orthorhombic LiSbO3 (lithium metaantimonate) [Pnna, #52] / HSE06 hybrid DFT / magnetic moment 0.00 μB/atom